Crystal & Symmetry & Case & Method & Remark & Pressure coefficient of the transition level's height above the valence band (+3/+2) [meV/GPa] & Pressure coefficient of the transition level's depth below the conduction band (+3/+2) [meV/GPa] \\
\hline
rhombohedral LaAlO$_{3}$ & #167 & nitrogen incorporated on the oxygen sublattice adjacent to calcium incorporated on the lanthanum sublattice ($\mathrm{N_{O}}$–$\mathrm{Ca_{La}}$), in its lowest form at each charge & DD-r2SCAN & rough, as the host's stress is far from linear; depends on the cell's size; not checked against measurements & -20 & 12 \\